Computed values

When the gas-phase dissociative electron attachment e⁻ + Ge(NH2)2 → Ge(NH2)⁻ + NH2 is calculated with PBE0-D3(BJ)//ωB97X-D3(BJ) (remark: not checked against measurements), the thermochemical onset at 0 K is 3.22 eV. We ran PBE0-D3(BJ)//ωB97X-D3(BJ) on the gas-phase dissociative electron attachment e⁻ + ZnEt(iBu) → ZnEt⁻ + iBu (remark: not checked against measurements) and found that its thermochemical onset at 0 K is 2.08 eV. When the gas-phase ion-pair formation e⁻ + Sc(MeCp) → Sc⁺ + MeCp⁻ + e⁻ is calculated with CCSD(T)//ωB97X-D3(BJ) (remark: not checked against measurements), the thermochemical onset at 0 K is 8.44 eV. We ran CCSD(T)//ωB97X-D3(BJ) on the dissociative attachment process e + YHCl2 → H + YCl2⁻ in the gas phase (remark: not checked against measurements) and found that its thermochemical onset at 0 K is 1.38 eV. When the dissociative (e,2e) reaction of gas-phase Rh(O)H leading to neutral RhO and the H⁺ ion is calculated with PBE0-D3(BJ)//ωB97X-D3(BJ) (remark: not checked against measurements), the thermochemical onset at 0 K is 16.08 eV. We ran r²SCAN-D4//ωB97X-D3(BJ) on the gas-phase dissociative electron attachment e⁻ + SnMe2(iPr) → SnMe2 + iPr⁻ (remark: not checked against measurements) and found that its thermochemical onset at 0 K is 1.67 eV. When gas-phase F⁺ formation via e⁻ + XeF → Xe + F⁺ + 2e⁻ is calculated with B2GP-PLYP-D3(BJ)//ωB97X-D3(BJ) (remark: not checked against measurements), the thermochemical onset at 0 K is 17.49 eV. We ran CCSD(T)//ωB97X-D3(BJ) on dissociative electron capture by YF to give Y + F⁻ in the gas phase (remark: not checked against measurements; an atom's spin-orbit lowering may be too small) and found that its thermochemical onset at 0 K is 3.66 eV. When the gas-phase dissociative ionization e⁻ + B(OiPr)3 → B(OiPr)2 + OiPr⁺ (rearranged) + 2 e⁻ is calculated with PBE0-D3(BJ)//ωB97X-D3(BJ) (remark: not checked against measurements), the thermochemical onset at 0 K is 11.23 eV. We ran r²SCAN-D4//ωB97X-D3(BJ) on the gas-phase dissociative ionization e⁻ + Ir(acac)(C4H6) → Ir(acac) + 1,3-C4H6⁺ + 2 e⁻ (acac: acetylacetonato, ligand: butadiene) (remark: not checked against measurements) and found that its thermochemical onset at 0 K is 12.86 eV. When the gas-phase dissociative ionization e⁻ + AlCl(OtBu) → Al(OtBu)⁺ + Cl + 2 e⁻ is calculated with r²SCAN-D4//ωB97X-D3(BJ) (remark: not checked against measurements), the thermochemical onset at 0 K is 11.53 eV. We ran B2GP-PLYP-D3(BJ)//ωB97X-D3(BJ) on the gas-phase dissociative ionization e⁻ + InH3(PMe3) → InH2(PMe3) + H⁺ + 2 e⁻ (remark: not checked against measurements) and found that its thermochemical onset at 0 K is 16.62 eV. When the gas-phase ion-pair formation e⁻ + CF2=C=CF2 → C3F3⁺ + F⁻ + e⁻ (parent molecule: tetrafluoroallene) is calculated with ωB97M-V//ωB97X-D3(BJ) (remark: not checked against measurements), the thermochemical onset at 0 K is 9.81 eV. When the gas-phase dissociative ionization e⁻ + F2 → F⁺ + F + 2 e⁻ (parent molecule: fluorine) is calculated with B2GP-PLYP-D3(BJ)//ωB97X-D3(BJ) (remark: this method's mean absolute error is over its lab check's limit), the thermochemical onset at 0 K is 18.70 eV. When the gas-phase dissociative ionization e⁻ + GaMe(NiPr2) → GaMe⁺ + NiPr2 + 2 e⁻ is calculated with ωB97M-V//ωB97X-D3(BJ) (remark: not checked against measurements), the thermochemical onset at 0 K is 9.23 eV. When the gas-phase dissociative electron attachment e⁻ + SnMe2(OH)2 → SnMe(OH)2 + CH3⁻ is calculated with r²SCAN-D4//ωB97X-D3(BJ) (remark: not checked against measurements), the thermochemical onset at 0 K is 2.70 eV. We ran PBE0-D3(BJ)//ωB97X-D3(BJ) on the dissociative (e,2e) reaction of gas-phase TiCl3(O2CH) leading to neutral TiCl2(O2CH) and the Cl⁺ ion (remark: not checked against measurements) and found that its thermochemical onset at 0 K is 16.17 eV. When the gas-phase dissociative ionization e⁻ + SrCl2 → SrCl + Cl⁺ + 2 e⁻ is calculated with ωB97M-V//ωB97X-D3(BJ) (remark: not checked against measurements), the thermochemical onset at 0 K is 17.94 eV. When the gas-phase ion-pair formation e⁻ + ZnHPh → ZnPh⁺ + H⁻ + e⁻ is calculated with ωB97M-V//ωB97X-D3(BJ) (remark: not checked against measurements), the thermochemical onset at 0 K is 9.74 eV. When the gas-phase dissociative electron attachment e⁻ + ZnH(tBu) → Zn(tBu) + H⁻ is calculated with PBE0-D3(BJ)//ωB97X-D3(BJ) (remark: not checked against measurements), the thermochemical onset at 0 K is 2.43 eV. We ran CCSD(T)//ωB97X-D3(BJ) on the gas-phase DEA reaction SeO2Cl2 + e⁻ → SeO2Cl + Cl⁻ (remark: not checked against measurements) and found that its thermochemical onset at 0 K is -1.47 eV. When the gas-phase dissociative ionization e⁻ + GeCl4(NHMe2) → GeCl3(NHMe2)⁺ + Cl + 2 e⁻ is calculated with r²SCAN-D4//ωB97X-D3(BJ) (remark: not checked against measurements), the thermochemical onset at 0 K is 9.42 eV. We ran CCSD(T)//ωB97X-D3(BJ) on the dissociative (e,2e) reaction of gas-phase SF3Br leading to neutral SF2Br and the F⁺ ion (remark: not checked against measurements) and found that its thermochemical onset at 0 K is 21.05 eV. We ran PBE0-D3(BJ)//ωB97X-D3(BJ) on the gas-phase dissociative ionization e⁻ + SO2H2 → HSO2 + H⁺ + 2 e⁻ (remark: not checked against measurements) and found that its thermochemical onset at 0 K is 16.47 eV. We ran PBE0-D3(BJ)//ωB97X-D3(BJ) on the dissociative attachment process e + MoOFCl → O + MoFCl⁻ in the gas phase (remark: not checked against measurements) and found that its thermochemical onset at 0 K is 4.60 eV. We ran ωB97M-V//ωB97X-D3(BJ) on the gas-phase DEA reaction Rh(O)H + e⁻ → RhH + O⁻ (remark: not checked against measurements; unsure, as CCSD(T) disagrees) and found that its thermochemical onset at 0 K is 2.04 eV. When the gas-phase dissociative ionization e⁻ + AlMe3(CO) → AlMe3⁺ + CO + 2 e⁻ is calculated with CCSD(T)//ωB97X-D3(BJ) (remark: not checked against measurements), the thermochemical onset at 0 K is 9.26 eV. When the gas-phase dissociative electron attachment e⁻ + RuCp(allyl) → Ru(allyl)⁻ + Cp is calculated with r²SCAN-D4//ωB97X-D3(BJ) (remark: not checked against measurements; a ground state's spin is unsure; lacks the spin-orbit correction), the thermochemical onset at 0 K is 3.83 eV. We ran r²SCAN-D4//ωB97X-D3(BJ) on e + TiF4(CO) → CO + TiF4+ + 2e (dissociative ionization, gas phase) (remark: not checked against measurements) and found that its thermochemical onset at 0 K is 14.46 eV. When the gas-phase dissociative ionization e⁻ + ScCl3(NHMe2) → ScCl3 + HNMe2⁺ + 2 e⁻ is calculated with r²SCAN-D4//ωB97X-D3(BJ) (remark: not checked against measurements), the thermochemical onset at 0 K is 9.72 eV. When the gas-phase ion-pair formation e⁻ + GeCl3(NMe2) → GeCl2(NMe2)⁺ + Cl⁻ + e⁻ is calculated with PBE0-D3(BJ)//ωB97X-D3(BJ) (remark: not checked against measurements), the thermochemical onset at 0 K is 7.58 eV. We ran PBE0-D3(BJ)//ωB97X-D3(BJ) on the gas-phase dissociative ionization e⁻ + BF3(SMe2) → BF3⁺ + Me2S + 2 e⁻ (remark: not checked against measurements) and found that its thermochemical onset at 0 K is 15.54 eV.